DFT results

Task: estimate the DFT-r2SCAN result for a neutral He interstitial in Cr2Ta2C3 (P-1) (35-atom cell).
Answer: near-Fermi-level density of states (DOS, window half-width ≈ 0.4 eV) 0.473 states/eV per atom

Task: estimate the DFT-PBEsol result for monoclinic VHfO4(100) (No. 12) (slab thickness = 12.1 Å).
Answer: magnetization M 0.17 μB per atom

Q: What does DFT-PBEsol give for orthorhombic Co4Ir4NbTi3 (No. 44)?
A: The volume is 13.0 A^3/atom.

Task: estimate the DFT-PBEsol result for rhombohedral Co3Nb(0001) (No. 166) (slab thickness = 20.5 Å).
Answer: WF 4.91 eV

Q: What does DFT-r2SCAN give for a Si substitutional on Ge in trigonal GaGeSb (No. 164) (1-in-8 replacement)?
A: The unit cell dimension a is 4.227 Å, the unit-cell parameter c is 10.40 Å, the average nearest-neighbor distance at the 4-coordinate dopant site is 2.532 Å and the atomic volume change ΔΩ/Ω0 is -0.608 %.

Task: estimate the DFT-PBEsol result for tetragonal ZnZr5 (No. 123).
Answer: volume 20.9 A^3/atom

Q: What does DFT-r2SCAN give for a Ge substitutional on As in trigonal FeZr6As2 (No. 157) (1-in-6 replacement)?
A: The unit cell dimension a is 7.519 Å, the unit-cell parameter c is 3.564 Å, the average nearest-neighbor distance at the 9-coordinate dopant site is 2.891 Å and the atomic volume change ΔΩ/Ω0 is 0.202 %.

Q: What does r2SCAN+rVV10+SOC give for Ga substituting for Si in Mn5Si3-type Zr5Si3 (P63/mcm) (1 in 12)?
A: The near-Fermi-level density of states (DOS, window half-width ≈ 0.4 eV) is 0.480 states/eV per atom.